Calculated properties

formula  symmetry  system  theory  remark  E$_{form}$ [eV]
Ta5GaB2  Fmmm  neutral Ga vacancy, 32-atom cell, from the pure elements  PBEsol  -  4.1
trigonal In$_4$N$_3$P  P3m1  neutral missing In atom (site 2 of 4), 32-site supercell, all Δμ = 0 relative to the elemental phases  LDA  doubtful: it includes the strain energy of another functional's geometry  5.0
rhombohedral Ca$_4$MgSe$_5$  R$\bar{3}$m  neutral interstitial O atom, 30-site supercell, all Δμ = 0 relative to the elemental phases  MACE-MPA-0 (machine-learned potential)  -  -1.5
orthorhombic ordered Hf$_{2.5}$Ti$_{2.5}$Ge$_3$  Amm2  neutral missing Hf atom (next to 5 Ge, 5 Hf and 5 Ti), 32-site supercell, all Δμ = 0 relative to the elemental phases  r2SCAN+SOC  doubtful: it includes the strain energy of another functional's geometry  3.2
AgAuAl2O4  P-6m2  neutral Ag vacancy, 32-atom cell, from the pure elements  SCAN  doubtful: it includes the strain energy of another functional's geometry  0.4
RbTaSBr4  C2  neutral O interstitial, 28-atom cell, from the pure elements  optB88-vdW  doubtful: it includes the strain energy of another functional's geometry  -1.3
tetragonal CaRhCoP$_2$  I$\bar{4}$m2  neutral Rh on the Co site, 25-site supercell, all Δμ = 0 relative to the elemental phases  r²SCAN  -  -0.7
monoclinic Y$_3$Ir$_7$B$_2$  C2/m  neutral missing Y atom (20-fold site), 36-site supercell, all Δμ = 0 relative to the elemental phases  r2SCAN+SOC  doubtful: it includes the strain energy of another functional's geometry  4.5
trigonal YbAl$_2$Ge$_2$  P$\bar{3}$m1  neutral Al on the Yb site, 30-site supercell, all Δμ = 0 relative to the elemental phases  HSE06  doubtful: it includes the strain energy of another functional's geometry  3.1
cubic MgCu$_6$O$_8$  Fm$\bar{3}$m  neutral Mg on the Cu site, 30-site supercell, all Δμ = 0 relative to the elemental phases  r²SCAN  -  -3.2
trigonal SrSbAsO$_6$  P312  neutral interstitial Cu atom, 27-site supercell, all Δμ = 0 relative to the elemental phases  r²SCAN  -  3.3
rhombohedral InAl$_5$As$_6$  R3  neutral missing Al atom (site 1 of 3), 24-site supercell, all Δμ = 0 relative to the elemental phases  r²SCAN  -  4.5
orthorhombic VAu$_4$  Fmmm  neutral interstitial H atom, 30-atom supercell, V-rich conditions  PBEsol  -  0.8
tetragonal Ba$_2$Au  I4/mmm  neutral missing Ba atom, 27-atom supercell, Ba-rich conditions  PBEsol  -  1.1
monoclinic Ga$_2$AlN$_2$As  Pm  neutral missing N atom (site 1 of 4), 24-site supercell, all Δμ = 0 relative to the elemental phases  LDA  doubtful: it includes the strain energy of another functional's geometry  2.5
tetragonal ordered TiTa$_{0.5}$Nb$_{0.5}$Co$_6$  P4/mmm  neutral missing Ti atom, 32-site supercell, all Δμ = 0 relative to the elemental phases  r²SCAN  doubtful: the cells may be in different spin or electronic states, so their differences needn't come from the stated change  1.6